DFT results

- Li2CdSiO4 (space group Pmn2_1): LDA crystal density 4.34 g cm⁻³
- RhPtGe (space group Pnma): r2SCAN crystal density 14.07 g cm⁻³, E_hull (compound itself excluded from the hull) 72 meV per atom, cohesion energy 5.44 eV/atom, total DOS at the Fermi energy 0.49 per eV per atom
- SrLaAl6 (space group Amm2): r2SCAN crystal density 3.47 g cm⁻³, E_hull (compound itself excluded from the hull) 16 meV per atom, cohesion energy 3.77 eV/atom, total DOS at the Fermi energy 0.34 per eV per atom
- MgO (magnesium oxide): r2SCAN crystal density 3.60 g cm⁻³, E_hull (compound itself excluded from the hull) -1570 meV per atom, cohesion energy 5.25 eV/atom [experiment: density 3.584 g/cm³ (X-ray diffraction), cohesive energy 5.2 eV per atom (from formation heats)]
- LiSiBO4 (space group C222_1): r2SCAN crystal density 2.75 g cm⁻³, E_hull (compound itself excluded from the hull) 19 meV per atom, cohesion energy 6.15 eV/atom
- Ba4RhPt3 (space group P-3m1): r2SCAN crystal density 8.53 g cm⁻³, E_hull (compound itself excluded from the hull) 16 meV per atom, cohesion energy 4.53 eV/atom, total DOS at the Fermi energy 0.44 per eV per atom
- HfNI (space group R-3m): r2SCAN+rVV10 crystal density 8.57 g cm⁻³, E_hull (compound itself excluded from the hull) 41 meV per atom, cohesion energy 5.95 eV/atom
- Pt5InP (space group P4/mmm): r2SCAN crystal density 16.88 g cm⁻³, E_hull (compound itself excluded from the hull) -26 meV per atom, cohesion energy 5.39 eV/atom, total DOS at the Fermi energy 0.18 per eV per atom